Simulation summary

According to r²SCAN on HSE06 geometries, a K-on-Zn substitution in B4 ZnO (charge 0, spin 1/2, about Cs symmetry, nucleus: Zn with 4 O at 1.96 to 1.99 Å, 3.34 Å from the atom with the most spin, mean of 2 alike) (remark: the isotropic part lacks core polarization) has an isotropic hyperfine coupling constant of ⁶⁷Zn of -2.66 MHz and a b(⁶⁷Zn) (hyperfine convention A∥ = a + 2b) of -0.24 MHz.